Computed values

phonons at Γ and the response to a field (r2SCAN) predicts that HgS (C2/c, no. 15) (temperature: 600, bands: hse06, carriers: electrons, doping: 19) has an AMSET input static dielectric constant ε0 of 15.6 and an effective polar phonon energy of 14 meV.
phonons at Γ and the response to a field (r2SCAN+rVV10) predicts that BiSbTe3 (C2/m) (temperature: 600, bands: hse06, carriers: electrons, doping: 19) has an AMSET input static dielectric constant ε0 of 59.6 and an effective polar phonon energy of 14 meV.
phonons at Γ and the response to a field (r2SCAN+rVV10) gives Rb2In6As4Se (Fmm2, no. 42) (temperature: 600, bands: hse06, carriers: holes, doping: 19) an AMSET input static dielectric constant ε0 of 18.3 and an effective polar phonon energy of 14 meV.
phonons at Γ and the response to a field (r2SCAN) gives Zn2AuInTe4 (I-42m, no. 121) (temperature: 600, bands: hse06, carriers: holes, doping: 19) an AMSET input static dielectric constant ε0 of 13.7 and an effective polar phonon energy of 18 meV.
phonons at Γ and the response to a field (r2SCAN+rVV10) predicts that Na2MgSi (P4/nmm, no. 129) has an AMSET input static dielectric constant ε0 of 24.7 and an effective polar phonon energy of 30 meV.
phonons at Γ and the response to a field (r2SCAN+rVV10) gives CuZnAuSiTe4 (I-4, no. 82) (temperature: 600, bands: hse06, carriers: electrons, doping: 19) an AMSET input static dielectric constant ε0 of 14.8 and an effective polar phonon energy of 15 meV.
phonons at Γ and the response to a field (r2SCAN) predicts that Ca6Sn2NF (Fm-3m, no. 225) has an AMSET input static dielectric constant ε0 of 28.5 and an effective polar phonon energy of 25 meV.
phonons at Γ and the response to a field (r2SCAN+rVV10) predicts that AgMgGaSe3 (Cm, no. 8) has an AMSET input static dielectric constant ε0 of 8.9 and an effective polar phonon energy of 31 meV.